Simulation summary

Compound  Space group  Method  Remark  Square of the intraband plasma energy along the a axis [eV²]  bb component of the squared intraband plasma frequency, (ħω_p,bb)² [eV²]  Square of the intraband plasma energy along the c axis [eV²]
ScPtGa  Pnma  DFT-PBEsol  not checked against measurements  30.4  20.7  12.7